Calculated properties

With DFT-r2SCAN, we obtain for Co solute in TaC (tantalum carbide) [Fm3̄m] (rich conditions defined by equilibrium with the elemental solids or by vacancy formation energies falling to zero, other intermetallic or compound phases disregarded) (remark: not checked against measurements) a Q_int (equilibrium, Ta-rich, from the most stable site) of 4.92 eV and a Q_int (equilibrium, C-rich, from the most stable site) of 5.55 eV.